Computed values

At the r²SCAN level, YPd5P2 (space group Immm) shows a number of electrons in occupied 4d states per Y atom of 1.9, an yttrium 4d band centre (filled states only, Fermi level at zero) of -2.93 eV, a number of electrons in occupied 4d states per Pd atom of 9.2, a palladium 4d band centre (filled states only, Fermi level at zero) of -3.43 eV, a number of electrons in occupied 3p states per P atom of 3.6 and a phosphorus 3p band centre (filled states only, Fermi level at zero) of -4.91 eV.

According to r2SCAN+rVV10, RbBa4P3O (space group I4/mcm) has a number of electrons in occupied 2p states per O atom of 5.2 and an oxygen 2p band centre (filled states only, valence band top at zero) of -2.95 eV.

At the r²SCAN level, DyPd2Sn (space group Fm-3m) shows a number of electrons in occupied 5p states per Sn atom of 2.9 and a tin 5p band centre (filled states only, Fermi level at zero) of -3.08 eV.

At the r²SCAN level, ScPt2Ga2 (space group P21/m) shows a number of electrons in occupied 4p states per Ga atom of 2.3 and a gallium 4p band centre (filled states only, Fermi level at zero) of -3.72 eV.

At the r²SCAN level, Na4H3Cl (space group R-3m) shows a number of electrons in occupied 1s states per H atom of 1.6, a hydrogen 1s band centre (filled states only, valence band top at zero) of -0.60 eV, a number of electrons in occupied 3p states per Cl atom of 5.8 and a chlorine 3p band centre (filled states only, valence band top at zero) of -2.21 eV.

At the r²SCAN level, γ-antimony trioxide shows a number of electrons in occupied 5s states per Sb atom of 1.5, an antimony 5s band centre (filled states only, valence band top at zero) of -5.87 eV, a number of electrons in occupied 5p states per Sb atom of 1.6, an antimony 5p band centre (filled states only, valence band top at zero) of -3.30 eV, a number of electrons in occupied 2p states per O atom of 5.0 and an oxygen 2p band centre (filled states only, valence band top at zero) of -2.94 eV.

According to r²SCAN, VWAs4 (space group Cm) has a number of electrons in occupied 3d states per V atom of 4.0, a vanadium 3d band centre (filled states only, Fermi level at zero) of -2.18 eV, a number of electrons in occupied 5d states per W atom of 5.1, a tungsten 5d band centre (filled states only, Fermi level at zero) of -3.41 eV, a number of electrons in occupied 4s states per As atom of 1.6 and an arsenic 4s band centre (filled states only, Fermi level at zero) of -11.65 eV.

At the r2SCAN+rVV10 level, K2Sc2Bi2S (space group I4/mmm) shows a number of electrons in occupied 3p states per K atom of 6.0, a potassium 3p band centre (filled states only, Fermi level at zero) of -14.88 eV, a number of electrons in occupied 3d states per Sc atom of 1.7, a scandium 3d band centre (filled states only, Fermi level at zero) of -2.57 eV, a number of electrons in occupied 6s states per Bi atom of 1.8 and a bismuth 6s band centre (filled states only, Fermi level at zero) of -10.28 eV.

According to r²SCAN, Co3Ge (space group P63/mmc) has a number of electrons in occupied 3d states per Co atom of 7.8, a cobalt 3d band centre (filled states only, Fermi level at zero) of -2.50 eV, a number of electrons in occupied 4s states per Ge atom of 1.5, a germanium 4s band centre (filled states only, Fermi level at zero) of -10.16 eV, a number of electrons in occupied 4p states per Ge atom of 3.2 and a germanium 4p band centre (filled states only, Fermi level at zero) of -4.93 eV.

At the r²SCAN level, Zr5Ir2In4 (space group Pbam) shows a number of electrons in occupied 5p states per In atom of 2.3 and an indium 5p band centre (filled states only, Fermi level at zero) of -2.98 eV.

At the r2SCAN+rVV10 level, AgTeF5 (space group Pnma) shows a number of electrons in occupied 4d states per Ag atom of 10, a silver 4d band centre (filled states only, valence band top at zero) of -0.35 eV, a number of electrons in occupied 5s states per Te atom of 1.6, a tellurium 5s band centre (filled states only, valence band top at zero) of -8.41 eV, a number of electrons in occupied 5p states per Te atom of 1.5 and a tellurium 5p band centre (filled states only, valence band top at zero) of -5.44 eV.

At the r2SCAN+rVV10 level, C26H14F4I2N6 (space group P-1) shows a number of electrons in occupied 2p states per C atom of 2.7, a carbon 2p band centre (filled states only, valence band top at zero) of -5.16 eV, a number of electrons in occupied 1s states per H atom of 0.7, a hydrogen 1s band centre (filled states only, valence band top at zero) of -6.04 eV, a number of electrons in occupied 2p states per N atom of 3.2 and a nitrogen 2p band centre (filled states only, valence band top at zero) of -4.86 eV.